Calculated properties

We ran r2SCAN on a neutral Mo-on-W antisite in WMoN2 in P3m1 (36-atom cell, from the pure elements) and found that its defect formation enthalpy ΔH_f is -0.19 eV.
We ran rev-vdW-DF2 on a neutral ruthenium monovacancy in rhombohedral RuCuAl4 in R-3m, rhombohedral (24-atom cell, chemical potentials of the pure elements) (remark: doubtful: it includes the strain energy of another functional's geometry) and found that its defect formation enthalpy ΔH_f is 1.45 eV.
When a neutral niobium self-interstitial in monoclinic TaNbO5 in P21/m, monoclinic (28-atom cell, chemical potentials of the pure elements) is calculated with r2SCAN (remark: doubtful: it includes the strain energy of another functional's geometry), the defect formation enthalpy ΔH_f is 1.53 eV.
When a neutral silicon monovacancy (10-fold site) in orthorhombic HfTa2Si6 in C222, orthorhombic (36-atom cell, chemical potentials of the pure elements) is calculated with SCAN (remark: doubtful: it includes the strain energy of another functional's geometry), the defect formation enthalpy ΔH_f is 2.67 eV.
When a neutral zirconium monovacancy in B11 ZrAg in P4/nmm, tetragonal (zirconium-rich, 32 atoms/cell) is calculated with r2SCAN, the defect formation enthalpy ΔH_f is 2.85 eV.
When a neutral nitrogen monovacancy in δ-HfN (hafnium-rich, 32 atoms/cell) is calculated with LDA (remark: doubtful: it includes the strain energy of another functional's geometry), the defect formation enthalpy ΔH_f is -0.32 eV.
When a neutral silver self-interstitial in hcp Ag in P63/mmc, hexagonal (36-atom cell, chemical potentials of the pure elements) is calculated with MACE-MPA-0 (machine-learned potential), the defect formation enthalpy ΔH_f is 3.17 eV.
When a neutral O vacancy (site 4 of 5) in Pb2TiSnO6 in Pmm2 (30-atom cell, from the pure elements) is calculated with PW91 (remark: doubtful: it includes the strain energy of another functional's geometry), the defect formation enthalpy ΔH_f is 2.73 eV.
When a neutral selenium self-interstitial in hexagonal ordered W0.5Mo0.5Se2 in P-6m2, hexagonal (24-atom cell, chemical potentials of the pure elements) is calculated with r2SCAN (remark: doubtful: it includes the strain energy of another functional's geometry), the defect formation enthalpy ΔH_f is 3.84 eV.
When a neutral copper monovacancy (2-fold site) in paramelaconite (Cu4O3) (copper-rich, 28 atoms/cell) is calculated with r2SCAN (remark: doubtful: it includes the strain energy of another functional's geometry), the defect formation enthalpy ΔH_f is 1.23 eV.
When a neutral Zn vacancy in wurtzite ZnTe in P63mc (36-atom cell, Zn-rich) is calculated with PBEsol, the defect formation enthalpy ΔH_f is 2.13 eV.
When a neutral sulfur self-interstitial in orthorhombic SbSI in Pnma, orthorhombic (24-atom cell, chemical potentials of the pure elements) is calculated with PBE+D3(BJ), the defect formation enthalpy ΔH_f is 1.24 eV.